Calculated properties

Si on Sb's site in GaAlSb2 (P-4m2) (an ordered alloy, with the pure elements as reservoirs) was studied in rev-vdW-DF2 with HSE06 band edges (remark: not checked against measurements), where its formation energy with Fermi level in mid gap equals 0.50 eV and its most stable charge with Fermi level in mid gap equals -1 e.
Within HSE, an N vacancy with added F near the Si2N2O/Si(001) interface (d_int = 0.2 Å (in Si, from interface #1)) (remark: one site in one model) is found to have a net spin moment (charge state -1) of 1 μB, a length of the F atom's shortest bond, to Si (charge state -1) of 1.587 Å, an intrinsic atomic orbital (IAO) charge of the F atom (charge state -1) of -0.53 e and a largest Hirshfeld spin of one atom, on Si (charge state -1) of 0.43 μB.
Within LAK on r2SCAN geometries, an O atom (bonded to 2 In and 1 Zn at 1.91 to 2.06 Å) in amorphous oxide with a metal composition of In:Ga:Zn = 2:1:2 (quenched structure 5, no defects) (remark: such values missed their lab check; a learned potential made the glass) is found to have a quadrupole coupling C_Q of ¹⁷O of 4.48 MHz.
Random substitution of aluminum by titanium in tetragonal Al3Ti intermetallic (I4/mmm) (D022, 3.1 in every 100 lattice sites or 4% of the Al sublattice, spin-polarized start with aligned moments) was studied in GGA-PBEsol (remark: relaxed without spin), where its density equals 3.49 g/cm³ and its volume change from the perfect crystal with as many sites (uncertain by 0.5 points or more) equals 0.5 %.
Within r²SCAN, an O atom (bonded to 3 In and 1 Ga; 2.64 Å from the defect) at two interstitial H from a split H2 (charge 0; as one H on metal and a hydroxyl; the metals nearest to either H are In at 1.9 Å, In at 2.4 Å, Ga at 2.4 Å, In at 2.5 Å and In at 2.9 Å) in amorphous indium-gallium oxide (3:1 In:Ga) (remark: not checked against measurements; a learned potential made the glass; with the core hole its sign may differ) is found to have an initial-state O 1s binding-energy shift (relative to its element's mean in the defect-free film) of 0.10 eV and an initial-state O 1s binding-energy shift (relative to the same atom without the defect) of 0.07 eV.
a 6-atom Ni cluster on θ-TaN(0001), with a full layer of NH in the places of the next N (lowest form found, unreacted with the surface) was studied in GGA-PBEsol (remark: the same calculation in r2SCAN+rVV10 missed its lab check; a larger cell may hold a lower, longer shape; rests on an intact structure that is metastable against reacting with the surface; the program warned about an electronic state; an idealized termination), where its energy to split into adsorbed clusters of 3 and 3 atoms equals -2.12 eV.
Within RPBE//r2SCAN+rVV10, the reaction OH(surface) + 1/2 Br2(g) → Br(surface) + 1/2 O2(g) + 1/2 H2(g) on rearranged form of hydroxylated tetragonal SrTiO3(001), SrO-ended, with OH that bridge two Sr and lattice OH, after replacing 0.8 OH per nm² by Br (1.21 nm² cell) (remark: not checked against measurements) is found to have a mean reaction energy (from zero up to this coverage) of 0.72 eV.
the gas-phase oxidative addition IrCp + CH4 → IrH(CH3)Cp was studied in ωB97M-V on a saddle from the learned potential OrbMol-v2 (remark: not checked against measurements; DFT didn't confirm this saddle; strong spin-orbit coupling is left out), where its transition-state electronic energy relative to the separated reactants (singlet path, step 1 of 2) equals 33.4 kJ/mol and its transition-state electronic energy relative to the separated reactants (triplet path, step 1 of 2) equals -4.7 kJ/mol.
The Y_Si defect in α-Si3N4 (6c Wyckoff site, 4 N neighbors, mean distance 1.74 Å) was studied in r²SCAN, where its distance from the Y atom to its nearest neighbour, N (charge -3) equals 2.10 Å and its displacement of the Y atom from the lattice site (charge -3) equals 0.27 Å.
the reaction of RuOF4 with HI to form RuOF3I and HF in the gas phase was studied in r2SCAN-D4//ωB97X-D3(BJ) (remark: the same calculation in ωB97M-V missed its lab check on activation energies; part of the path wasn't followed, so the barrier may be higher), where its activation enthalpy at 298 K (from separated reactants, singlet path) equals 25.6 kJ/mol.
An ordered monolayer of the phosphonic acid C12H11O3P (R-PO(OH)2 → RPO3H* + H*, R = biphenyl-4-yl, H* on a surface anion) on unmodified GaN (10-10) surface (surface density 4.06 molecules per nm², 2 in each cell) was studied in BEEF-vdW on rev-vdW-DF2 geometries (remark: not checked against measurements; protons moved, so the layer isn't quite the equation's product), where its reaction energy per molecule (from the uncoated surface and the gas, negative if favourable) equals -4.44 eV.
the reaction Al(CH3)F* → Al(CH3)* + F* on Rh(100) was studied in harmonic transition-state theory on rev-vdW-DF2 (remark: this method missed its lab check on barriers), where its log10 of the forward rate constant in s⁻¹ (200 °C) equals 1.6, its log10 of the forward rate constant in s⁻¹ (300 °C) equals 3.7, its log10 of the forward rate constant in s⁻¹ (400 °C) equals 5.1 and its log10 of the backward rate constant in s⁻¹ (300 °C, per site at unit coverages) equals 10.6.
Within HISS, H_i-V_In in monoclinic indium gallium zinc oxide InGaZnO4 (P2/m) (with an ordered cation distribution, In sublattice site surrounded by 6 O at 2.19 Å on average, net spin moment 2 μB when the charge is +2 and 1 μB when it is +1) (remark: the same atoms are lower as another defect; such values missed their lab check) is found to have a vertical emission energy if radiative (electron capture at charge +2) of 0.61 eV and a vertical photoionization energy (hole release from charge +2) of 3.43 eV.
An In atom (bonded to 6 O at 2.05 to 2.44 Å) in amorphous In-Ga-Zn oxide (In:Ga:Zn = 2:3:1) (defect-free, quenched sample 3) was studied in r2SCAN with semicore states (remark: such values missed their lab check, which had only other elements; a learned potential made the glass), where its quadrupole coupling C_Q of ¹¹⁵In equals 336 MHz.
Within r2SCAN with semicore states, an O atom (bonded to 1 Ga and 2 Zn at 1.87 to 1.96 Å) in amorphous gallium-zinc oxide (1:2 Ga:Zn) (quenched structure 5, no defects) (remark: such values missed their lab check; a learned potential made the glass) is found to have a quadrupole coupling C_Q of ¹⁷O of 3.57 MHz.
Within rev-vdW-DF2, HCOOH adsorbed on Ru(0001) precovered with 11.8 F per nm² (1.02 nm² cell) is found to have a net Bader charge on the adsorbate of 0.17 e, a work function change on adsorption of -0.61 eV and a highest harmonic wavenumber of the adsorbate of 3044 cm-1.
Within r²SCAN, an O atom (bonded to 3 Ga; 3.90 Å from the defect) at an O vacancy with two H 3.5 and 4.1 Å away (charge 0; as two H on metals; the missing O was bonded to 1 In and 2 Ga; the metals nearest to the vacant site are Ga at 2.0 Å, In at 2.0 Å, Ga at 2.3 Å, In at 3.0 Å and In at 3.5 Å) in amorphous indium-gallium oxide (1:2 In:Ga) (remark: not checked against measurements; a learned potential made the glass; with the core hole its sign may differ) is found to have an initial-state O 1s binding-energy shift (relative to its element's mean in the defect-free film) of 0.50 eV and an initial-state O 1s binding-energy shift (relative to the same atom without the defect) of -0.05 eV.
Within LC-ωPBE-D3(BJ)/SMD//B3LYP-D4 with no outer waters, the aqueous conversion of [Ni(NH3)4(H2O)2]³⁺ (octahedral, doublet) to [Ni(NH3)4(H2O)2]³⁺ (octahedral, quartet) (remark: not checked against measurements) is found to have a standard Gibbs energy change at 25 °C of 131.2 kJ/mol.
Within PBEsol on r2SCAN geometries, the Mg_i defect in hexagonal hafnium boride HfB2 (P6/mmm) (remark: not checked against measurements; may not be converged with the cell's size; it pushes an atom of B off its site) is found to have a solution energy (against bulk Mg) of 11.39 eV.
a Ge dangling bond (backed by two O and one Ge) near the interface of GeO2 on Ge(001) (model 2) (1.1 Å into the amorphous GeO2 from interface 1, total charge 0, reaction: Ge• + NH3 → Ge-NH2 + H) was studied in r2SCAN+rVV10 + transition-state theory with a kT/h prefactor (remark: one path at one site in one model; the bonds that change differ from those named; the released atom ends up bonded, not free; a carrier stays in the bands, so the reacting atoms have another charge; not checked against measurements), where its log10 of the zero-point-corrected forward rate per second (at 125 °C) equals -4.2, its log10 of the zero-point-corrected forward rate per second (at 400 °C) equals 3.0, its log10 of the zero-point-corrected reverse rate per second (at 125 °C) equals 1.0 and its log10 of the zero-point-corrected reverse rate per second (at 400 °C) equals 6.1.
The band of the O-H stretch of OH bonded to Hf (the lower in wavenumber of 2 such; one mode per cell) at the reacting site before the step O-H* + O-Hf(OH)3* → (O)2Hf(OH)2* + H2O (earlier: HfCl4 binds at O-H and loses Cl as HCl, then H2O replaces the grafted group's Cl with OH, releasing HCl (three times)) on amorphous SiO2 surface with 4.1 OH groups per nm² (cell covering 1.5 square nanometres) was studied in GGA-PBEsol (remark: one small patch, and a learned potential made the glass), where its mean length of the stretching bonds equals 0.971 Å.
Within TASK on r2SCAN geometries, Si3Ge (P-4m2) with Pb on 4.17% of the Si sites (1.5×10²¹ cm⁻³) (ordered alloy, periodic array of neutral dopants, site beside 2 Si and 2 Ge, at the undoped r2SCAN lattice, site symmetry mm2, no spin-orbit coupling) (remark: not checked against measurements; another form is close in energy, and other methods may prefer it) is found to have an energy of the conduction valley at 0.33 of the way from Γ to Z relative to the band edge (undoped host) of 0.254 eV and a change on doping in the energy of the conduction valley at 0.33 of the way from Γ to Z relative to the band edge of -0.033 eV.
Within optB88-vdW//rev-vdW-DF2, Al(N(CH3)2)(iPr-amd) adsorbed on Al-terminated NiAl(100) (iPr-amd: N,N'-diisopropylacetamidinate) (remark: the same calculation in rev-vdW-DF2 missed its lab check) is found to have a formation energy (against Al(s), CH4(g), NH3(g) and H2(g)) of 4.31 eV.
Within r2SCAN+rVV10, the reaction W-O + HBr → W-Br + H-O of one molecule with one W-O bond in WO3 in non-crystalline form (at one W–O–W linkage of 126°, 1.76 Å breaking bond selected for a low-energy final state, target W bonded to 5 O, leaving O to 2 W) (remark: this method missed its lab check on reaction energies; a learned potential made the glass; its cells are open ones, with large voids; the search is unsure in glasses with a metal; the molecule splits at another bond first) is found to have a reaction energy (from the free gas and the empty glass, negative if favourable) of -1.29 eV.